Calculated properties

Task: estimate the PBEsol result for a (001)-oriented Ni₈PtV₂ surface [C2/m] (film thickness 10.8 Å).
Answer: work function 4.5 eV